Calculated properties

Crystal	Space group	Case	Functional	Remark	Result
gaseous Ni(OAc)⁺	-	triplet, cation of: (acetato)nickel	ωB97X-D3(BJ)	-	E$_{ZPE}$ 1.405 eV; lowest harmonic frequency 65 1/cm; maximum harmonic wavenumber ν̃_max 3205 1/cm
clean Ru(0001)	-	N atom (in C2H6N; bonded to 2 C, and to 2 Ru of the surface) of the adsorbed product of the step Ta(NMe2)5 → Ta(NMe2)4* + NMe2*, surface coverage 0.99 nm⁻²	RPBE ΔSCF on r²SCAN+rVV10 geometries	its lab check passed, but had no case like this; the product may have lower forms	N 1s XPS peak position on a Fermi-referenced binding-energy scale calibrated with one measured line 398.62 eV
B-Ta$_2$O$_5$	-	point defect As$_{\mathrm{Ta}}$	r2SCAN	-	Q$_{Bader}$(As), q = +2 2.88 e; Q$_{Bader}$(As), q = 0 2.90 e; Q$_{Bader}$(As), q = -2 1.94 e
electron-induced heterolysis Ga(OH)$_3$ → Ga(OH)$_2$⁺ + OH⁻ in the gas phase	-	-	PBE0-D3(BJ)//ωB97X-D3(BJ)	not checked against measurements	reaction threshold energy from thermochemistry at 0 K 10.39 eV
clean W(110)	-	reaction thiophene → C4H3S* + H* (by C-H scission), lateral cell area: 1.13 nm²	optB88-vdW//r²SCAN+rVV10	r2SCAN+rVV10 missed its lab check on barriers	transition-state energy relative to the adsorbed state 0.87 eV; transition-state energy relative to the separated reactants -1.67 eV
a-SiC:H (42 at.% H, Si$_{40}$C$_{44}$H$_{60}$)	-	reaction Si-CH3 + HCl → Si-Cl + CH4 of one molecule with one Si-CH3 bond, lowest located in a site search for this bond type	r²SCAN on r²SCAN+rVV10 geometries	the same calculation in r2SCAN+rVV10 missed its lab check on reaction energies; the glass is a bond-switching model	ΔE$_r$ (free gas + empty glass → reacted glass + free gaseous byproduct, < 0 if favorable) -1.37 eV
amorphous oxide with a metal composition of In:Ga:Zn = 2:1:3	-	O atom (bonded to 2 In, 1 Ga and 1 Zn; 3.12 Å from the defect) at interstitial H (charge +1; as a hydroxyl; nearest metals Ga at 2.4 Å, In at 2.6 Å, In at 2.7 Å, In at 2.8 Å and In at 3.1 Å)	HSE06 on r²SCAN geometries	such values missed their lab check; a learned potential made the glass	¹⁷O C_Q -3.18 MHz
α-Al2O3	R-3c	interstitial Cu, charge +3, spin 1, about S6 symmetry, nucleus: Al with 6 O at 1.81 to 2.12 Å, 3.73 Å from the atom with the most spin, mean of 6 alike	r²SCAN on HSE06 geometries	-	²⁷Al nuclear quadrupole coupling constant (NQCC) 3.88 MHz; N↑ − N↓ in the atom's Voronoi cell 0.002 electrons